Computed values

Al7BN8 (Cm), Pt_B defect, ordered phase of the alloy | DD-RSH-CAM (remark: spin-orbit coupling matters here, and is left out; less sure for a partly filled d or f shell) | (2+/1+) charge transition level above the VBM: 0.72 eV | (2+/1+) charge transition level below the CBM: 5.18 eV | (1+/0) charge transition level above the VBM: 1.81 eV | (1+/0) charge transition level below the CBM: 4.09 eV | (0/1-) charge transition level above the VBM: 2.73 eV | (0/1-) charge transition level below the CBM: 3.17 eV
zincblende GaAs (F-43m), Ga_As–Si_As pair, charge -1, atom: Si with 4 Ga at 2.38 to 2.45 Å, part of the defect | r2SCAN | ground-state Bader charge of Si: -0.12 e
a free-standing (101) film of 8 cation layers cut from polar orthorhombic (Pca21) HfO2, polar axis c, with 2 × (F⁻ added on the positive face and O replaced by F on the negative face) per 36 Å² cell | r2SCAN+rVV10 (remark: not checked against measurements; includes the effect of the field from its faces' net charge; it may have no barrier to the lower form; only metastable) | excess stress per surface in the direction of the 5.01 Å cell edge (positive values tensile): 0.78 N/m | magnitude of the excess shear stress per face along the 5.01 Å cell edge: 0.08 N/m
a-MgAl2O4, one He atom | rev-vdW-DF2 on r2SCAN+rVV10 geometries (remark: not checked against measurements; a learned potential made the glass) | E_sol (most stable site, vs. free gas, < 0 if bound, median of 5 cells): 0.22 eV
CHC(O)CCHO* + O* → CC(O)CCHO* + OH* on Ir(100) | harmonic transition-state theory on r2SCAN+rVV10//rev-vdW-DF2 (remark: the same calculation in rev-vdW-DF2 missed its lab check on barriers; a lower minimum lies just before the saddle) | log10 of the forward rate constant in site⁻¹ s⁻¹ at 200 °C and unit coverages: 6.2 | log10 of the forward rate constant in site⁻¹ s⁻¹ at 300 °C and unit coverages: 7.4 | log10 of the forward rate constant in site⁻¹ s⁻¹ at 400 °C and unit coverages: 8.2
ordered Hf0.5Zr0.5O2 (Pc), W_Hf–O_i pair, polar orthorhombic phase, Hf and Zr in alternate (001) planes, charge -1, spin 1/2, about C1 symmetry, nucleus: W with 7 O at 1.85 to 2.24 Å, part of the defect and with the most spin | HSE06 (remark: transition-metal guests' couplings missed their lab check; much of the isotropic part may be the PAW potential's error; the PAW potential made test molecules' isotropic parts too large; the orbital term is left out, and may be large; the isotropic part lacks core polarization; in a test radical the isotropic part was over 25% off the all-electron value) | ¹⁸³W isotropic hyperfine coupling constant: -169 MHz
Sb2Te3, recoiling Te atom, tetradymite structure, recoil atom with 6 Sb bonds, 140-atom supercell at 0 K, r2SCAN+rVV10 equilibrium lattice, kicked along [-0.35 1 -0.65 0.03], 36° off the nearest bond, line of flight 0.9 Å from the Te atom 4.2 Å ahead, one trajectory, recoil energy 10.9 eV | r2SCAN molecular dynamics | recoil atom displacement after 880.35 fs: 0.31 Å | recoil atom displacement after 1322.85 fs: 0.09 Å
substoichiometric polar Pca2_1 Hf0.5Zr0.5O2 with uncompensated oxygen vacancies occupying 1.56% of the O sublattice, (111)-oriented film at +2% epitaxial strain, biaxial, one Hf16Zr16O63 special quasirandom structure, uniform switching through the Pbcm phase, oxygen ions passing through the cation planes | r2SCAN (remark: not checked against measurements) | switching barrier Eb: 170.3 meV per formula unit | energy of the switched state relative to the initial state, with the dopant sites unchanged: -3.4 meV per formula unit | Psp (half the switching charge along c): 71.8 μC/cm2
amorphous In-Ga-Zn oxide (In:Ga:Zn = 10:1:1), O atom (bonded to 3 In; 2.66 Å from the defect) at an O vacancy with one H 3.6 Å away (charge -1; as H on metal; the missing O was bonded to 3 In and 1 Zn; the metals nearest to the vacant site are In at 1.7 Å, In at 2.0 Å, In at 2.3 Å, In at 3.5 Å and In at 3.9 Å) | LAK on r2SCAN geometries (remark: such values missed their lab check; a learned potential made the glass; it may ionize in a larger cell; metals trap two of the electrons, and in HSE06 such forms are almost never as stable as charge +1) | C_Q (e²qQ/h) of ¹⁷O: 4.49 MHz
amorphous Al2O3 with an amorphous ZrO2 overlayer, O atom (bonded to 3 Zr at 2.11 to 2.23 Å; 4.4 Å from the defect's centre; 3.6 Å into the amorphous ZrO2 from the other interface) at an O vacancy (charge 0; 4.1 Å into the amorphous ZrO2 from the interface) in a stack | r2SCAN ΔSCF on HSE06 geometries (remark: atoms' shifts narrowly missed their lab check; one small model of the interface; includes a wider rearrangement of the stack) | O 1s core-electron binding energy shift (ΔCEBE), zeroed at the interior average of the amorphous ZrO2 film without the defect: -0.19 eV
BaTiO3–BaSnO3 perovskite superlattice with (111) orientation, sublayers of 2 and 2 cation planes, respectively, stress-free R-3m structure | PBEsol (remark: not checked against measurements) | lowest Γ-point optical phonon frequency (40-atom cell, no LO-TO splitting): 37 cm^-1 | highest Γ-point optical phonon frequency (40-atom cell, without LO-TO splitting): 756 cm^-1
dissociation of adsorbed Si2Cl6 into SiCl2SiCl3* and Cl* on Si-terminated CoSi2(111) bearing 1.8 PF3 per nm², surface cell area 1.12 nm² | r2SCAN+rVV10//rev-vdW-DF2 (remark: the same calculation in rev-vdW-DF2 missed its lab check on clean surfaces' barriers) | forward activation barrier from the adsorbed reactant: 1.19 eV | apparent activation energy relative to the gas-phase reactant: 0.56 eV | ΔEa,app (covered − clean), with gas-phase reference states: 0.24 eV
H3PO4 attack on a Si(OH)2F-OSiH3 cluster representing SiO2 with Si–O bond rupture in aqueous medium, 4 additional explicit H₂O, etchant at 1 mol L⁻¹, associative reaction path | ωB97M-V/C-PCM//B3LYP-D4 (remark: this method missed its lab check) | ΔGRC relative to isolated reactants (T = 25 °C): 16.3 kJ mol⁻¹ | G_rel of the 1st TS (forming Si–O bond, 25 °C, zero at separated reactants): 35.5 kJ mol⁻¹ | ΔG of the adduct intermediate with respect to the separate reactants at 25 °C: 24.6 kJ mol⁻¹ | Gibbs energy of the Si–O cleavage/H-transfer transition state TS2 at 25 °C relative to the reactants at infinite separation: 72.4 kJ mol⁻¹ | ΔGPC relative to isolated reactants (T = 25 °C): 47.2 kJ mol⁻¹
a-SnO2, one N2 molecule, at one cell's bottleneck, in a ring of 5 Sn and 5 O atoms, centred 1.64 Å from the nearest atom of the undisturbed glass, closest contact N to O 2.26 Å, at the transition state | r2SCAN+rVV10 (remark: a learned potential made the glass; bonds of the glass change; for the intact gas, which may also react with the glass) | largest harmonic wavenumber of the guest species with the host immobilized: 2360 cm^-1 | harmonic vibrational frequency of the guest's 2nd highest mode with the glass atoms frozen: 360 cm^-1 | 3rd highest harmonic eigenfrequency of the guest with the glass immobilised: 300 cm^-1 | harmonic vibrational frequency of the guest's 4th highest mode with the glass atoms frozen: 280 cm^-1 | harmonic vibrational frequency of the guest's 5th highest mode with the glass atoms frozen: 200 cm^-1
WS2 (P63/mmc), 2H, tensile loading ∥ [2-1-10], uniaxial stress state | optB88-vdW | true axial stress σt under 15% tensile strain: 17.8 GPa
interstitial N near the a-Al2O3/a-InGaZnO4 interface, 1.1 Å into the amorphous InGaZnO4 from interface 1, bonded to 1 Ga + 2 O at charge +3, bonded to 1 Al + 1 Ga + 1 O + 1 Zn at charge -1 | HSE06 (remark: one site in one model; a lower electronic state wasn't relaxed; not converged with the cell's size; this method missed its lab check) | spacing of the (q/q−1) and (q+1/q) charge transition levels, U_eff = ε(q/q−1) − ε(q+1/q), at q = +2: -0.39 eV